| Crystal | Space group | System | Functional | Result |
|---|---|---|---|---|
| aluminum nitride | P6_3mc, no. 186 | ordered alloy with Ge substituting for 1 of 8 Al atoms, B4 parent lattice, cell formula Al7GeN8, cell symmetry P3m1, total charge 0 | r²SCAN | mean lattice constant a (of the host's cell) 3.131 Å; mean lattice constant c (of the host's cell) 5.071 Å; volume change per Ge atom (from the pure host) 6.0 Å³ |
| gallium arsenide | F-43m, no. 216 | ordered alloy with Mg substituting for 1 of 8 Ga atoms, F-43m Ga7MgAs8 simulation cell, zero net charge | RPBE | mean lattice constant a (of the host's cell) 5.842 Å |
| gallium nitride | P6_3mc, no. 186 | ordered alloy with In substituting for 1 of 6 Ga atoms, B4 parent lattice, cell formula Ga5InN6, cell symmetry P31m, total charge 0 | RPBE | mean lattice constant a (of the host's cell) 3.306 Å; mean lattice constant c (of the host's cell) 5.368 Å |
| silicon | Fd-3m, no. 227 | ordered alloy with Bi substituting for 1 of 16 Si atoms, F-43m Si15Bi simulation cell, zero net charge | GGA-PBEsol | mean lattice constant a (of the host's cell) 5.513 Å |
| germanium | Fd-3m, no. 227 | ordered alloy with Ti substituting for 1 of 16 Ge atoms, F-43m Ge15Ti simulation cell, zero net charge | GGA-PBEsol | mean lattice constant a (of the host's cell) 5.704 Å |